Simulation summary

compound & system & method & remark & result \\
\hline
Si(111), with one OH on each top Si atom & band of the Si-O stretch of OH bonded to Si (5 modes per cell) at the reacting site before the step O-H* + SiMe3(NMe2) → O-SiMe3* + HNMe2, 1.2 nm² cell & rev-vdW-DF2 & an idealized termination & harmonic vibrational frequency (intensity-weighted average) 798 1/cm \\
(101) surface of α-cristobalite SiO$_{2}$ with 4.9 Q³ silanols/nm² & band of the antisymmetric N-C stretch of CH3 bonded to N (mixed with the rock of CH3 bonded to N; the lower in wavenumber of 2 such; one mode per cell) at the reacting site after the step O-H* + SiMe2(NMe2)2 → O-SiMe(NMe2)2* + CH4, cell covering 1.6 square nanometres & PBEsol & such values missed their lab check in r2SCAN+rVV10; the product may have lower forms & harmonic vibrational frequency 1147 1/cm \\
a-InGaZnO$_{4}$ surface at a coverage of 6.9 OH/nm² & band of the antisymmetric C-H stretch of CH3 bonded to C (6 modes per cell) at the reacting site before the step O-SiH2(NHtBu)* + H2O → O-SiH2(OH)* + tBuNH2 (earlier: SiH2(NHtBu)2 binds at O-H and loses NHtBu as tBuNH2), cell covering 1.2 square nanometres & rev-vdW-DF2 & such values missed their lab check in r2SCAN+rVV10; one small patch, and a learned potential made the glass & harmonic vibrational frequency (intensity-weighted average) 3000 1/cm \\
β-Si$_{3}$N$_{4}$(0001) functionalized with NH$_{2}$ at 6.0/nm² and NH at 6.0/nm² & band of the C-C stretch of CH3 bonded to C (mixed with the N-C stretch of CH2 bonded to C and N; Si-N stretch of NH bonded to Hf and Si; the lower in wavenumber of 2 such; 2 modes per cell) at the reacting site after the step N-H* + Hf(NEtMe)4 → N-Hf(NEtMe)3* + HNEtMe, cell covering 1.5 square nanometres & rev-vdW-DF2 & such values missed their lab check in r2SCAN+rVV10; the product may have lower forms & harmonic vibrational frequency (intensity-weighted average) 858 1/cm \\
Ir(111) (clean) & band of the skeletal bend at CH bonded to two C and Ir (mixed with the C-C stretch of CH3 bonded to C; the lower in wavenumber of 2 such; one mode per cell) at the reacting site after the step Pt(MeCp)Me3 → Pt(MeCp)Me2* + Me*, cell covering 1.0 square nanometres & r²SCAN+rVV10 & such values missed their lab check in r2SCAN+rVV10; other bonds also changed, which the equation doesn't show; the product may have lower forms & harmonic vibrational frequency 622 1/cm \\
Ru(0001) (clean) & band of the antisymmetric N-C stretch of CH3 bonded to N (mixed with the rock of CH3 bonded to N; one mode per cell) at the reacting site before the step NMe2* + H* → HNMe2 (earlier: HNMe2 dissociates at a bond to H), cell covering 1.0 square nanometres & rev-vdW-DF2 & such values missed their lab check in r2SCAN+rVV10 & harmonic vibrational frequency 1110 1/cm \\
amine-functionalized monoclinic HfO$_{2}$(001) (3.8 bridging NH$_{2}$ per nm², 3.8 bridging OH per nm²) & band of the Hf-O stretch of O bonded to Hf and Mo (mixed with the skeletal bend at Mo bonded to Cl, N and four O; the lower in wavenumber of 2 such; one mode per cell) at the reacting site after the step N-H* + MoO2Cl2 → N-MoO2Cl* + HCl, cell covering 1.1 square nanometres & r²SCAN+rVV10 & such values missed their lab check in r2SCAN+rVV10; the product may have lower forms; less sure, as it couples to atoms that were held & harmonic vibrational frequency 399 1/cm; vibrational wavenumber in the harmonic approximation with hydrogen exchanged for deuterium 394 1/cm \\
GaN(10$\bar{1}$0) with NH$_{2}$ and H coadsorbed one per site on all first-layer Ga and N atoms respectively & band of the Hf-N stretch of NH bonded to Ga and Hf (mixed with the Ga-N stretch of NH bonded to Ga and Hf; one mode per cell) at the reacting site after the step N-H* + HfCl4 → N-HfCl3* + HCl, cell covering 1.0 square nanometres & PBEsol & the product may have lower forms & harmonic vibrational frequency 769 1/cm \\